Simulation summary

Q: What does optB88-vdW give for PdGe (P213) (at 15 GPa)?
A: The average DOS within approximately ±0.2 eV of the Fermi level is 0.306 states/eV per atom.

Q: What does r²SCAN give for 1T-TaS2 (P-3m1) (+2.4% (0001) biaxial strain, out-of-plane dimension fixed)?
A: The average DOS within approximately ±0.2 eV of the Fermi level is 0.623 states/eV per atom and the avg. Fermi velocity v_F is 4.538 10⁵ m/s.

Q: What does HSE06 give for Sc3Au2Zn3 (P-62m)?
A: The average DOS within approximately ±0.2 eV of the Fermi level is 0.638 states/eV per atom.

Task: estimate the r²SCAN result for LaNi3Cu2 (P6/mmm) (biaxially strained by -1.2% in the (0001) plane).
Answer: average DOS within approximately ±0.2 eV of the Fermi level 0.552 states/eV per atom, strain energy E_s 3.499 meV atom⁻¹ and mean biaxial stress (tension positive) -3.217 GPa

Task: estimate the r2SCAN+SOC result for Sr2BaIn (P4mm).
Answer: average DOS within approximately ±0.2 eV of the Fermi level 0.749 states/eV per atom and avg. Fermi velocity v_F 3.347 10⁵ m/s

Q: What does OFR2 give for fluorite-type PtSn2 (Fm-3m) (-1.2% biaxial strain in the (110) plane)?
A: The average DOS within approximately ±0.2 eV of the Fermi level is 0.333 states/eV per atom, the avg. Fermi velocity v_F is 8.739 10⁵ m/s, the strain energy E_s is 3.215 meV atom⁻¹ and the mean biaxial stress (tension positive) is -1.365 GPa.

Q: What does PBEsol give for ZnAlB4 (Immm)?
A: The average DOS within approximately ±0.2 eV of the Fermi level is 0.135 states/eV per atom, the shear modulus (VRH average) is 92.87 GPa, the E_VRH is 239.7 GPa, the polarization-averaged intraband plasma energy is 7.774 eV, the (ρλ)_avg over directions is 10.41 10⁻¹⁶ Ω m² and the Voigt-Reuss-Hill Poisson ratio ν_VRH is 0.290.

Q: What does vdW-DF-C09 give for Mo2RhIr (Pmmm)?
A: The average DOS within approximately ±0.2 eV of the Fermi level is 0.505 states/eV per atom and the avg. Fermi velocity v_F is 6.022 10⁵ m/s.